CdMn2O4 in Imma was studied in HSE03, where its aggregate shear-wave velocity V_S equals 3.037 km s⁻¹ and its Debye temperature from elastic constants equals 444.1 K. Within HSE06, ScAl3N4 in R3m (-2.25% biaxial strain in the (11-20) plane) is found to have a computed E_g of 4.16 eV. Cu2TiHf3 in Amm2, orthorhombic was studied in BLYP (remark: doubtful: it includes the strain energy of another functional's geometry), where its ΔH_f equals -0.13 eV/atom. Within r2SCAN+rVV10, CrFCl2 in Immm, orthorhombic is found to have a ΔH_f of -2.05 eV/atom.